Simulation summary

We ran HSE06 on the Si_2Ge≡Ge• dangling bond with added F, near the SiO2/relaxed Si0.5Ge0.5(001) interface (within Si0.5Ge0.5, 0.9 Å from interface no. 1) (remark: one site in one model; the site was built around H, so may be tight; a lower structure may be missing; the passivant doesn't stay bonded at the defect; the defect moves or rebonds away from this site; not checked against measurements) and found that its F binding energy at fixed charge state q = -1 (free-atom reference, positive = bound) is 3.60 eV.

We ran HISS on an O vacancy with added F near the Al2O3/Al0.25Ga0.75N(0001) interface (N-face (000-1) Al0.25Ga0.75N/a-Al2O3 interface 2, 1.1 Å into the Al2O3) (remark: one site in one model; the defect moves or rebonds away from this site; not checked against measurements) and found that its F binding energy at fixed charge state q = +1 (free-atom reference, positive = bound) is 7.36 eV, its BE w.r.t. free F atom (positive = bound, midgap EF in Al0.25Ga0.75N) is 7.00 eV and its energy cost of removing the bound F as a free atom with EF at the conduction band edge of Al0.25Ga0.75N is 4.60 eV.

We ran HSE06 on V_O + F near the interface of a-Al2O3 on a-SiO2 (a-Al2O3 side of interface 1, d = 5.2 Å) (remark: one site in one model; a nearby site is lower; a lower state of another sort isn't counted; includes a wider rearrangement of the stack; a lower structure may be missing; not checked against measurements) and found that its Eb(F) at EF = EV of a-Al2O3 (vs. free F atom, Eb > 0 means bound) is 2.91 eV and its F binding energy with EF at midgap of a-Al2O3 (free-atom reference, positive = bound) is 5.63 eV.

We ran HISS on V_O + F near the interface of a-La2O3 on a-SiO2 (a-La2O3 side of interface 1, d = 2.4 Å) (remark: one site in one model; not checked against measurements) and found that its F binding energy at fixed charge state q = +1 (free-atom reference, positive = bound) is 7.04 eV and its F binding energy at fixed charge state q = 0 (free-atom reference, positive = bound) is 6.78 eV.

We ran r2SCAN on an N dangling bond (backed by two Ga and one Al) with added F near the interface of SiO2 on the polar faces of Al0.25Ga0.75N (1.1 Å into the Al0.25Ga0.75N from interface 2, the N face, (000-1), of Al0.25Ga0.75N against SiO2) (remark: one site in one model; the site was built around H, so may be tight; a lower structure may be missing; the passivant doesn't stay bonded at the defect; the defect moves or rebonds away from this site; not checked against measurements) and found that its F binding energy at fixed charge state q = -1 (free-atom reference, positive = bound) is 2.14 eV, its BE w.r.t. free F atom (positive = bound, midgap EF in Al0.25Ga0.75N) is 2.14 eV and its energy cost of removing the bound F as a free atom with EF at the conduction band edge of Al0.25Ga0.75N is 3.18 eV.

When C_O + F near the interface of amorphous HfO2 on amorphous InGaZnO4 (a-InGaZnO4 side of interface 1, d = 0.9 Å) is calculated with HISS (remark: one site in one model; not checked against measurements), the F binding energy at fixed charge state q = -1 (free-atom reference, positive = bound) is 4.64 eV.

We ran HISS on an O vacancy–F complex in the interface region of SiO2 on Si(001), model no. 3 (a-SiO2 side of interface 1, d = 0.4 Å) (remark: one site in one model; not checked against measurements) and found that its F binding energy at fixed charge state q = +1 (free-atom reference, positive = bound) is 7.65 eV and its Eb vs. free F atom (EF = EV of Si, positive if bound) is 5.29 eV.

When an O vacancy with added F near the interface of monoclinic HfO2(001) on amorphous SiO2 (0.5 Å into the monoclinic HfO2 from interface 2) is calculated with HISS (remark: one site in one model; not checked against measurements), the F binding energy at fixed charge state q = 0 (free-atom reference, positive = bound) is 5.81 eV.

We ran HISS on a near-interface V_S–F defect in an a-HfO2/ML WS2 stack (1.5 Å from interface 1 in monolayer WS2) (remark: one site in one model; includes a wider rearrangement of the stack; its depth differs with its charge; not checked against measurements) and found that its F binding energy at fixed charge state q = -2 (free-atom reference, positive = bound) is 4.00 eV and its energy released on binding a free F atom, Fermi level at the conduction band minimum of monolayer WS2 is 3.90 eV.

We ran r2SCAN on N_O + F near the interface of amorphous SiO2 on amorphous InGaZnO4 (a-InGaZnO4 side of interface 1, d = 6.5 Å) (remark: one site in one model; includes a wider rearrangement of the stack; an unsure charge correction; not checked against measurements) and found that its F binding energy at fixed charge state q = +4 (free-atom reference, positive = bound) is 3.62 eV, its F binding energy at fixed charge state q = +3 (free-atom reference, positive = bound) is 4.28 eV and its F binding energy at fixed charge state q = +2 (free-atom reference, positive = bound) is 3.65 eV.

When an N vacancy with added F near the interface of SiO2 on the polar faces of GaN (5.9 Å into the GaN from interface 2, the N face, (000-1), of GaN against SiO2) is calculated with HSE06 (remark: one site in one model; an unsure charge correction; not checked against measurements), the energy cost of removing the bound F as a free atom with the Fermi energy at the valence band edge Ev of GaN is 5.49 eV.

When (V_O + F) near the interface of amorphous SiO2 with overlying orthorhombic Hf0.5Zr0.5O2(100) (3.0 Å from interface 1, on the orthorhombic Hf0.5Zr0.5O2 side) is calculated with HISS (remark: one site in one model; not checked against measurements), the F binding energy at fixed charge state q = +1 (free-atom reference, positive = bound) is 7.05 eV and the binding energy (positive if bound) relative to a free F atom (Fermi level at the CBM of orthorhombic Hf0.5Zr0.5O2) is 4.45 eV.

When F at an O vacancy near the interface of SiO2 with the polar faces of 4H-SiC (3.1 Å into the amorphous SiO2 from interface 1, the Si face (0001) of 4H-SiC against SiO2) is calculated with r2SCAN (remark: one site in one model; not checked against measurements), the F binding energy at fixed charge state q = +1 (free-atom reference, positive = bound) is 7.01 eV, the F binding energy at fixed charge state q = 0 (free-atom reference, positive = bound) is 4.61 eV, the energy required to remove the bound F as a free atom when the Fermi level lies at the 4H-SiC valence band maximum (VBM) is 6.38 eV, the binding energy with respect to free atomic fluorine for a mid-gap Fermi level in 4H-SiC (positive means favourable) is 5.40 eV and the energy gain on capture of a neutral F atom from vacuum (Fermi level at the 4H-SiC conduction-band minimum, positive if exothermic) is 4.70 eV.